DFT results

Task: estimate the DFT-PBEsol result for ordered WGe0.8Si1.2 (I4mm).
Answer: bulk elastic modulus 215 GPa

Task: estimate the r2SCAN+rVV10 result for Au1 Cu1 In1 Pt1 (I-4m2).
Answer: D(E) averaged from about 0.4 eV below to about 0.4 eV above E_F 0.297 states/eV per atom

Q: What does DFT (LDA) give for a neutral S vacancy (site 2 of 4) in Zr3S4Te2 (P3m1) (36-atom cell)?
A: The D(E) averaged from about 0.4 eV below to about 0.4 eV above E_F is 0.358 states/eV per atom.

Q: What does r2SCAN+rVV10 give for Pt incorporated on the Pd sublattice in Ge1 Ni3 Pd1 Si3 (R3) (on 1 of 4 sublattice sites)?
A: The D(E) averaged from about 0.4 eV below to about 0.4 eV above E_F is 0.366 states/eV per atom.

Task: estimate the DFT (LDA) result for the (101) surface of Ti3Mo2Al (P4/mmm) (12.1 Å film).
Answer: WF 3.7 eV

Q: What does DFT-HSE06 give for a neutral N-site vacancy (site 1 of 2) in C2 Hf8 N3 (C2/m) (pure-element reservoirs, 26-atom supercell) (remark: doubtful: it includes the strain energy of another functional's geometry)?
A: The formation energy E_f is 3.3 eV.

Q: What does DFT-HSE06 give for F incorporated on the O sublattice (2-fold site) in Ba1 Cl1 O3 V1 (Pnma) (on 1 of 24 sublattice sites)?
A: The ΔE_sub is -1.0 eV.

Q: What does DFT-HSE06 give for a neutral N-site vacancy (next to 1 C) in CoC6N6H8O2 (C2/m) (calculated in a cell of 46 atoms)?
A: The calculated largest E_g near the Fermi energy is 3.556 eV, the calculated gap between the highest occupied and lowest unoccupied levels is 3.556 eV, the total spin magnetic moment of the cell is 5 μ_B and the largest local magnetic moment (spin contribution) is 2.736 μ_B.

Q: What does N12 give for the (0 0 1) surface of Co4 Ge6 Zr1 (I-42m) (film thickness 4.3 Å)?
A: The WF is 4.6 eV.

Q: What does DFT-HSE06 give for the (1 1 0) surface of Ge1 La1 Rh1 (C2/m) (film thickness 8.2 Å)?
A: The D(E) averaged from about 0.2 eV below to about 0.2 eV above E_F is 0.511 states/eV per atom.

Task: estimate the r2SCAN+D4 result for neutral antisite Al on the Sb sublattice in ordered Ga0.75Al0.25P0.75Sb0.25 (Pmm2) (calculated in a cell of 32 atoms) (remark: doubtful: the moment doesn't fit the electron count, so bands are partly filled on this k-mesh).
Answer: total spin magnetic moment of the cell 0.667 μ_B and largest local magnetic moment (spin contribution) 0.081 μ_B

Q: What does HSEsol give for Ag1 Au1 Zn4 Zr2 (Amm2) (remark: doubtful: it includes the strain energy of another functional's geometry)?
A: The mixing enthalpy with respect to Cmcm ZrAuZn2 and Cmcm ZrAgZn2 is 2.428 meV atom⁻¹.